Computed values

Compound, Symmetry, Method, Remark, Result
tetragonal Au1 Pd1 Pt1 Sn1, #119, r2SCAN meta-GGA, -, Pd 4d partial density of states at the Fermi level per eV per Pd atom 0.51; Pt 5d partial density of states at the Fermi level per eV per Pt atom 0.52; Au 5d partial density of states at the Fermi level per eV per Au atom 0.098; Sn 5s partial density of states at the Fermi level per eV per Sn atom 0.11; Sn 5p partial density of states at the Fermi level per eV per Sn atom 0.51
monoclinic O11 Te4 Tm2, #15, HSE06 hybrid DFT, 4f levels left out, calculated smallest direct gap 4.70 eV; calculated electronic band gap Eg with SOC included 4.59 eV; calculated lowest direct bandgap including spin-orbit interaction 4.67 eV
tetragonal Co4 Pd1 Pt5, #123, r2SCAN meta-GGA, -, average QTAIM charge of Co 0.60 e; average QTAIM charge of Pd 0.07 e; average QTAIM charge of Pt -0.49 e
ScTaO4, C2/c, r2SCAN meta-GGA, -, distance to the convex hull 52 meV per atom; cohesion energy 7.32 eV per atom; D_calc 7.29 g/cm³; ΔHf (incl. SOC) -3.427 eV per atom
B2Cl4, Pbca, r2SCAN+rVV10, -, avg. Bader vol. (B) 5.4 Å3; avg. Bader vol. (Cl) 31.5 Å3
tetragonal Co2 Fe1 Ga1, #123, r2SCAN meta-GGA, "metallic, and in good metals electrons carry most of the heat", carrier thermal conductivity LσT at 300 K calculated with PBEsol 67 W/(m·K); K/μ 1.77; longitudinal speed of sound 6.11 km s⁻¹; shear wave velocity 3.47 km s⁻¹; mean sound velocity vm 3.86 km s⁻¹; TD 507 K; minimum lattice thermal conductivity 1.4 W/(m·K)
monoclinic La4 Se8 Sr3, #12, r2SCAN+rVV10, -, 5d orbital population per La atom (occupied states) 2.0; 4f orbital population per La atom (occupied states) 0.2; centre of gravity of the occupied La 4f states with respect to the Fermi energy -3.09 eV; 4p orbital population per Se atom (occupied states) 4.8; centre of gravity of the occupied Se 4p states with respect to the Fermi energy -3.81 eV
K2CaCl6, C2/m, r2SCAN+rVV10, -, magnitude of e²qQ/h at the Ca site 2.67 MHz; highest ν_NQR(Ca) 0.540 MHz
rhombohedral Ag1 O6 Ru1 Sr2, #146, r2SCAN meta-GGA, -, Ag-site Vzz 2.17 ×10²¹ V/m²; (Vxx − Vyy)/Vzz at the Ag site 0.00; Ru-site Vzz -1.18 ×10²¹ V/m²; (Vxx − Vyy)/Vzz at the Ru site 0.00; magnitude of e²qQ/h at the Ru site 13.2 MHz; highest ν_NQR(Ru) 3.95 MHz
Y8Mg, Fmmm, r2SCAN meta-GGA, -, incompressibility 39 GPa
cubic Ni3 S4 Ta1, #215, r2SCAN meta-GGA, -, plasma frequency ωp 1.31 eV; square root of the mean-square Fermi velocity 2.08 ×10⁵ m/s; bulk resistivity × electron mean free path 65.7 ×10⁻¹⁶ Ω m²; transport spin polarization -100 %
monoclinic Au8 Ge2 Mg1, #12, r2SCAN meta-GGA, -, enthalpy of formation -0.1 eV per atom
orthorhombic Cr1 Cu1 Mn1 O4, #74, r2SCAN+U, -, cell volume per atom 10 Å3/atom
ZrNbAlC, P63mc, r2SCAN meta-GGA, -, "absorption cross section per particle volume (C_abs/V) for a small sphere immersed in water, 400 to 700 nm 13 μm²/μm³; absorption cross section per particle volume (C_abs/V) for a small sphere immersed in water, 700 to 1350 nm 5.4 μm²/μm³"
hexagonal Al2 Nb6 Ni1, #189, r2SCAN meta-GGA, -, shortest Nb–Ni distance 2.49 Å; shortest Nb–Al distance 2.73 Å
Fe4Al3Ge, P4/mmm, r2SCAN + SOC, -, magnetic anisotropy energy density 1.48 MJ/m³; magnetocrystalline anisotropy energy 0.23 meV per magnetic atom